Q: What does r2SCAN+rVV10 in VASP give for aniline adsorbed on hydroxylated α-Al2O3(0001), with 5.1 terminal OH and 5.1 bridging OH per nm² (associative (non-dissociative) adsorption at 0.73 nm⁻²) (remark: not checked against measurements; at best metastable, as a reacted form is lower in r2SCAN+rVV10; a bond of the surface opens)?
A: The binding energy to the surface (negative if bound) is -1.23 eV.

Task: estimate the rev-vdW-DF2 result for CH3CH(CH3)NCHCH3 on θ-CuAl2(101), Al/Cu termination (remark: this method missed its lab check).
Answer: ΔE_ads (negative for stable adsorption) -1.29 eV and formation energy (gas-phase references: CH4, NH3, H2) 3.23 eV

Task: estimate the rev-vdW-DF2//r2SCAN+rVV10 result for ZrCl4 adsorbed on unpassivated 4H-SiC(11-20) (associative (non-dissociative) adsorption at 0.93 nm⁻²) (remark: the same calculation in r2SCAN+rVV10 missed its lab check).
Answer: binding energy to the surface (negative if bound) -2.81 eV

Task: estimate the rev-vdW-DF2//r2SCAN+rVV10 result for Ru(EtCp)2 adsorbed on fluorinated monoclinic HfO2(001), with 7.6 bridging F per nm² (associative (non-dissociative) adsorption at 0.95 nm⁻²) (remark: not checked against measurements; one of several forms of this termination; the surface is metastable, as it has a lower form).
Answer: binding energy to the surface (negative if bound) -0.80 eV

Task: estimate the optB88-vdW//rev-vdW-DF2 result for Ti(N(CH3)2)2Cl2 adsorbed on Si-terminated C54-TiSi2(111) precovered with 17.6 Ti per nm² (1.36 nm² cell) (remark: the same calculation in rev-vdW-DF2 missed its lab check on clean surfaces; the program warned about an electronic state; an adsorbed state may be short-lived; it may split as it lands).
Answer: ΔE_ads (negative for stable adsorption) -4.69 eV and change in adsorption energy relative to the clean surface (positive = weaker binding) -2.87 eV

Q: What does RPBE//rev-vdW-DF2 give for Co(acac)2 adsorbed on Si-terminated CoSi2(111) precovered with 5.4 Cl per nm² (1.49 nm² cell, acac: acetylacetonate) (remark: the same calculation in rev-vdW-DF2 missed its lab check on clean surfaces)?
A: The ΔE_ads (negative for stable adsorption) is 0.06 eV.

Task: estimate the rev-vdW-DF2 result for MoO2Br(ads) on Mo3Si(110) with Si termination and a precoverage of 17.7 Si/nm² (periodic surface cell of 1.35 square nanometres) (remark: this method missed its lab check on clean surfaces; the surface itself rearranges; the search may have missed a lower arrangement of the layer).
Answer: ΔE_ads (negative for stable adsorption) -3.79 eV

Q: What does r2SCAN+rVV10//rev-vdW-DF2 give for Rh(CH2CHCH2)3_ads on rhodium (100) (remark: the same calculation in rev-vdW-DF2 missed its lab check; a bond is so stretched that an adsorbate may be little more than its pieces)?
A: The ΔE_ads (negative for stable adsorption) is -4.93 eV and the formation energy relative to Rh(s), CH4(g) and H2(g) is 6.56 eV.

Q: What does optB88-vdW//rev-vdW-DF2 give for HI on CH2CHCHCH2/Ru(0001) at a precoverage of 2.0 CH2CHCHCH2/nm² (periodic surface cell of 1.02 square nanometres) (remark: the same calculation in rev-vdW-DF2 missed its lab check on clean surfaces)?
A: The ΔE_ads (negative for stable adsorption) is -0.69 eV.

Task: estimate the HSE06-D3//r2SCAN+rVV10 result for Si2Cl6 adsorption on fluorinated β-Ga2O3(010) (2.9 F_t and 8.7 F_br per nm²) (associative (non-dissociative) adsorption at 0.73 nm⁻²) (remark: not checked against measurements; the surface is metastable, as it has a lower form).
Answer: binding energy to the surface (negative if bound) -0.99 eV

Task: estimate the r2SCAN+rVV10 result for CF2/Ge(111):Cl, with each top-layer Ge bonded to a single Cl (associative (non-dissociative) adsorption at 0.80 nm⁻²) (remark: not checked against measurements; at best metastable, as a reacted form is lower in r2SCAN+rVV10).
Answer: binding energy to the surface (negative if bound) -0.15 eV

Task: estimate the ωB97M-V//r2SCAN+rVV10 result for SiH3(NMe2) adsorbed on GaAs(100)-(2×2), ending in As dimers with one H each (associative (non-dissociative) adsorption at 0.78 nm⁻²) (remark: not checked against measurements).
Answer: binding energy to the surface (negative if bound) -0.55 eV

Q: What does r2SCAN+rVV10//rev-vdW-DF2 give for Al(Me-amd)(CH3)2 surface species on Al/Ru-terminated RuAl(110) (Me-amd: N,N'-dimethylacetamidinate) (remark: the same calculation in rev-vdW-DF2 missed its lab check; some starts fell apart, so it may be short-lived; the slab's lower magnetic state isn't used)?
A: The ΔE_ads (negative for stable adsorption) is -2.47 eV and the formation energy relative to Al(s), CH4(g), NH3(g) and H2(g) is 2.78 eV.

Task: estimate the rev-vdW-DF2//r2SCAN+rVV10 result for BCl3 adsorbed on F-bearing α-quartz SiO2(0001) (9.7 F per nm²) (associative (non-dissociative) adsorption at 0.70 nm⁻²) (remark: not checked against measurements).
Answer: binding energy to the surface (negative if bound) -0.22 eV

Q: What does r2SCAN+rVV10//rev-vdW-DF2 give for NH3 adsorbed on the Al/Cu-terminated (001) surface of η2-CuAl, indexed with b < c < a (remark: the same calculation in rev-vdW-DF2 missed its lab check)?
A: The ΔE_ads (negative for stable adsorption) is -1.25 eV.

Task: estimate the ωB97M-V//r2SCAN+rVV10 result for PH3 on wurtzite ZnO(0001) fluorinated with 5.6 nm⁻² bridging F (associative (non-dissociative) adsorption at 0.92 nm⁻²) (remark: not checked against measurements; the slab has an unscreened polarization field; a bond of the surface opens).
Answer: binding energy to the surface (negative if bound) -0.81 eV